Formula & System & Functional & Remark & log10 of the net turnover frequency in s⁻¹ at 150 °C, neglecting competing reactions & log10 of the net turnover frequency in s⁻¹ at 250 °C, neglecting competing reactions & log10 of the net turnover frequency in s⁻¹ at 350 °C, neglecting competing reactions \\
\hline
amorphous HfO$_2$ surface bearing 6.7 OH groups per nm² & reaction O-H* + Hf(NO3)4 → O-Hf(NO3)3* + HNO3 at a full inhibitor layer of (dimethylamino)trimethylsilane (bound by SiMe3(NMe2) + H* → SiC3H9* + C2H7N; 2.5 per nm²), less one molecule per cell,, at a gas pressure of 10 Pa, in a 1.19 nm² simulation cell & transition-state theory on optB88-vdW//r²SCAN+rVV10 & not checked against measurements; from a constrained structure, not a true saddle; one patch of a glass that a learned potential made; the true top may be higher; with estimated vibrations & -2.2 & 0.8 & 2.1 \\